RPBE on rescaled rev-vdW-DF2 geometries predicts that Cu(111) with one Cu atom 4.1 Å below the surface replaced by Ga (remark: the same calculation in rev-vdW-DF2 missed its lab check on pure metals) has a Ga-on-Cu defect formation energy E_f (chemical potentials: gas-phase GaH3 − 3/2 H2 for Ga, elemental solid for Cu) of -1.52 eV.

RPBE on rescaled rev-vdW-DF2 geometries gives As in place of one Si atom 5.1 Å below the Si-terminated C49-TiSi2(021) surface (axes a < c < b) (remark: the same calculation in rev-vdW-DF2 missed its lab check on pure metals; the real surface would probably be partly covered by its own adatoms) an As-on-Si defect formation energy E_f (chemical potentials: gas-phase AsH3 − 3/2 H2 for As, elemental solid for Si) of -0.01 eV.

DFT (r2SCAN) predicts that Au substituting for Ta in amorphous Ru50Ta50 (mean over sites) (remark: not checked against measurements; a learned potential made the glass; only 2 sites gave a value) has a substitution energy relative to bulk Au and bulk Ta of 0.72 eV.

rev-vdW-DF2 predicts that N-doped Mo(110) (one substitutional N in the topmost layer) (N relaxes off the site) (remark: this method missed its lab check on pure metals; metastable, as the impurity lies lower away from the site) has a N-on-Mo defect formation energy E_f (chemical potentials: gas-phase NH3 − 3/2 H2 for N, elemental solid for Mo) of 0.39 eV and an impurity segregation energy, E(this site) − E(same site type 4.4 Å deep) of -1.80 eV.

RPBE on rescaled rev-vdW-DF2 geometries predicts that Ge in place of one Si atom in the top plane of the Mo/Si-terminated tetragonal MoSi2(110) surface (remark: the same calculation in rev-vdW-DF2 missed its lab check on pure metals) has an E_f(Ge_Si) with respect to solid Ge and Si of 0.31 eV and an impurity segregation energy, E(this site) − E(same site type 4.5 Å deep) of -0.40 eV.

r²SCAN+rVV10 on rescaled rev-vdW-DF2 geometries predicts that As in place of one Ni atom 0.5 Å below the Ni/Si-terminated NiSi(111) surface (axes b < a < c, As relaxes off the site) (remark: the same calculation in rev-vdW-DF2 missed its lab check on pure metals) has a substitution energy ΔE_sub (As source: AsH3 gas minus 3/2 H2, Ni sink: bulk ferromagnetic Ni) of 0.00 eV.

RPBE on rescaled rev-vdW-DF2 geometries gives a single C-for-Ni substitution 0.2 Å under the mixed Al–Ni termination of NiAl(110) (C relaxes off the site) (remark: the same calculation in rev-vdW-DF2 missed its lab check on pure metals) a substitutional formation energy (C from CH4(g) − 2 H2(g), Ni to ferromagnetic solid Ni) of 4.01 eV and an impurity segregation energy, E(this site) − E(same site type 4.2 Å deep) of -0.91 eV.

rev-vdW-DF2 gives Mg in place of one Ir atom 3.8 Å below the Ir(100) surface (remark: this method missed its lab check on pure metals; the real surface reconstructs, unlike this one) an E_f(Mg_Ir) with respect to solid Mg and Ir of -0.55 eV.

r²SCAN+rVV10 on rescaled rev-vdW-DF2 geometries gives N in place of one Rh atom 4.0 Å below the Rh(110) surface (N relaxes off the site) (remark: the same calculation in rev-vdW-DF2 missed its lab check on pure metals) a N-on-Rh defect formation energy E_f (chemical potentials: gas-phase NH3 − 3/2 H2 for N, elemental solid for Rh) of 3.56 eV and an impurity segregation energy, E(this site) − E(same site type 5.2 Å deep) of 0.03 eV.

rev-vdW-DF2 predicts that Ru in place of one Ir atom 0.8 Å below the Si-terminated IrSi(011) surface (axes b < a < c) (remark: this method missed its lab check on pure metals) has an E_f(Ru_Ir) with respect to solid Ru and Ir of 0.45 eV and an impurity segregation energy, E(this site) − E(same site type 3.5 Å deep) of 0.11 eV.

DFT (r2SCAN) predicts that Al substituting for Ta in amorphous Ta75Si25 (mean over sites) (remark: not checked against measurements; a learned potential made the glass) has a substitution energy relative to bulk Al and bulk Ta of -0.06 eV.

BEEF-vdW on rescaled rev-vdW-DF2 geometries gives the Si-terminated PtSi(011) slab with Pt substituted at one Si site 5.1 Å below the surface (axes b < a < c) (remark: the same calculation in rev-vdW-DF2 missed its lab check on pure metals) an E_f(Pt_Si) with respect to solid Pt and Si of 1.00 eV.

RPBE on rescaled rev-vdW-DF2 geometries gives Ti(0001) with one Ti atom 2.2 Å below the surface replaced by Cl (Cl relaxes off the site) (remark: the same calculation in rev-vdW-DF2 missed its lab check on pure metals; magnetic, but relaxed without spin; a whole plane shifted sideways, so it may depend on the slab's size; metastable, as a structure with a displaced host atom lies lower) an E_f(Cl_Ti) vs. HCl(g) − 0.5 H2(g) and solid Ti of 1.61 eV.

r²SCAN+rVV10 on rescaled rev-vdW-DF2 geometries gives the Al-terminated Al3Ta(110) slab with N substituted at one Al site 5.3 Å below the surface (N relaxes off the site) (remark: the same calculation in rev-vdW-DF2 missed its lab check on pure metals) a N-on-Al defect formation energy E_f (chemical potentials: gas-phase NH3 − 3/2 H2 for N, elemental solid for Al) of 2.68 eV.

r²SCAN+rVV10 on rescaled rev-vdW-DF2 geometries gives Br substituting for one Ru atom at a depth of 4.3 Å in Al-terminated RuAl(100) (remark: the same calculation in rev-vdW-DF2 missed its lab check on pure metals) an E_f(Br_Ru) vs. HBr(g) − 0.5 H2(g) and solid Ru of 3.91 eV.

r²SCAN+rVV10 on rescaled rev-vdW-DF2 geometries predicts that Br in place of one N atom 2.1 Å below the TiN(100) surface (remark: the same calculation in rev-vdW-DF2 missed its lab check on pure metals; run without spin, though it may be magnetic) has a substitution energy (Br taken from gaseous HBr minus ½ H2, N returned to gaseous NH3 minus 3/2 H2) of 7.23 eV and an impurity segregation energy, E(this site) − E(same site type 4.3 Å deep) of 0.47 eV.

RPBE on rescaled rev-vdW-DF2 geometries predicts that Al in place of one N atom 0.8 Å below the N-terminated ε-TaN(10-11) surface (Al relaxes off the site) (remark: the same calculation in rev-vdW-DF2 missed its lab check on pure metals) has a substitution energy (Al taken from solid Al, N returned to gaseous NH3 minus 3/2 H2) of 0.94 eV and an impurity segregation energy, E(this site) − E(same site type 4.8 Å deep) of -6.38 eV.

rev-vdW-DF2 gives the Si-terminated CoSi2(111) slab with Ru substituted at one Si site 4.5 Å below the surface (remark: this method missed its lab check on pure metals; the thin clean slab is slightly more stable with its upper planes slid) an E_f(Ru_Si) with respect to solid Ru and Si of 0.37 eV and an impurity segregation energy, E(this site) − E(same site type 6.1 Å deep) of -0.01 eV.

rev-vdW-DF2 predicts that the Si-terminated NbSi2(10-12) slab with P substituted at one Si site 4.1 Å below the surface (remark: this method missed its lab check on pure metals) has a P-on-Si defect formation energy E_f (chemical potentials: gas-phase PH3 − 3/2 H2 for P, elemental solid for Si) of -0.56 eV.

RPBE on r²SCAN geometries gives Au substituting for W in amorphous WN (mean over sites) (remark: not checked against measurements; a learned potential made the glass) a substitution energy relative to bulk Au and bulk W of 2.19 eV.

BEEF-vdW on rescaled rev-vdW-DF2 geometries gives O replacing one Ni atom at a depth of 4.4 Å in Ni-terminated δ-Ni2Si(100) (axes b < a < c, O relaxes off the site) (remark: the same calculation in rev-vdW-DF2 missed its lab check on pure metals; the clean slab may be magnetic) a substitution energy with O referenced to gas-phase H2O minus H2 and Ni to ferromagnetic bulk Ni of 2.71 eV.

rev-vdW-DF2 gives Ni substituting for one Ru atom 3.9 Å beneath the stepped Ru(10-15) surface (remark: this method missed its lab check on pure metals) a substitutional formation energy referenced to ferromagnetic solid Ni and to solid Ru of 0.36 eV.

rev-vdW-DF2 predicts that bromine incorporated at one Al lattice site 4.7 Å beneath the Al-terminated (001) surface of CuAl2 (θ) (remark: this method missed its lab check on pure metals) has an E_f(Br_Al) vs. HBr(g) − 0.5 H2(g) and solid Al of 1.80 eV.

BEEF-vdW on rescaled rev-vdW-DF2 geometries predicts that Ge in place of one Mo atom 2.4 Å below the Si-terminated Mo3Si(110) surface (remark: the same calculation in rev-vdW-DF2 missed its lab check on pure metals) has an E_f(Ge_Mo) with respect to solid Ge and Mo of 1.77 eV and an impurity segregation energy, E(this site) − E(same site type 4.1 Å deep) of 0.04 eV.